Computed values

crystal & symmetry & case & method & result \\
\hline
CsAuZnTe$_2$ (cesium gold zinc telluride) & Cmme, #67 & - & r2SCAN & formation energy per atom -0.71 eV/atom \\
tetragonal MgTl2SiTe4 & I-42m & +1.5% axial strain in the [100] direction & HSE06 & calculated smallest direct gap 1.178 eV; E(ε) − E(0) 0.536 meV atom⁻¹; stress along the uniaxial loading direction (positive for tension) 0.346 GPa \\
ordered Hf$_{0.5}$Ti$_{0.5}$Ge & R$\bar{3}$m, #166 & - & TPSS & DOS near E$_F$ (about ±0.2 eV) 0.275 states/eV per atom; avg. Fermi velocity v$_F$ 4.103 10⁵ m/s \\
Cd$_3$HgS$_2$Te$_2$ & R3m, #160 & - & r²SCAN+rVV10 & volume 29.7 Å3/atom \\
PbZnSn$_2$Se$_4$ (lead zinc tin selenide) & C2/m, #12 & same cell size and shape as PbCdSn$_2$Se$_4$ & vdW-DF3-opt2 & calculated band gap 0.17 eV \\
Al$_4$BaS$_4$Se$_4$Sr & C222, #21 & - & r2SCAN & a-axis length 6.090 angstrom; b lattice parameter 11.00 angstrom; c-axis lattice parameter 11.10 angstrom; density 3.470 g/cm^3; mean nearest-neighbor separation 2.439 angstrom; minimum first-shell distance around Ba 3.309 angstrom \\
Ba2RhCu2 & R-3m & - & HSE12 & volume 32.0 Å3/atom \\
Mn-Co compound Mn$_3$Co & Pmmm, #47 & - & SevenNet-0 (machine-learned potential) & formation energy per atom -0.06 eV/atom \\
InAl2N3 & Imm2 & -0.5% biaxial strain in the (010) plane & GAM & volume 12.2 Å3/atom \\
LaCu2InO4 & P-3m1 & - & SevenNet-0 (machine-learned potential) & formation energy per atom -1.70 eV/atom \\
PtRuNi$_2$Si$_2$ (platinum ruthenium nickel silicide) & P4mm, #99 & - & PET-OMat-S (machine-learned potential) & second-order elastic constant C$_{44}$ 88.54 GPa; Poisson's ratio (Voigt–Reuss–Hill average) 0.346 \\
Ti-Au compound TiAu$_2$ & I4/mmm, #139 & - & r2SCAN & DOS near E$_F$ (about ±0.2 eV) 0.454 states/eV per atom; avg. Fermi velocity v$_F$ 3.344 10⁵ m/s; spin polarization P close to the Fermi level 44.19 %; highest spin magnetic moment among all atomic sites 0.484 Bohr magnetons \\
Sr$_3$InO (strontium indium oxide) & Pm$\bar{3}$m, #221 & -2% isotropic strain within the (001) plane & AM05 & volume 27.3 Å3/atom \\
AgCuSe$_4$SiZn & I$\bar{4}$, #82 & - & PBEsol & calculated band gap 0.26 eV \\
MgRb$_2$SiTe$_4$ & I$\bar{4}$2m, #121 & - & MACE-MPA-0 (machine-learned potential) & volume 36.9 Å3/atom \\
iodine monofluoride & P2$_1$/c, #14 & - & HSE06+D3(BJ) & calculated band gap 2.25 eV \\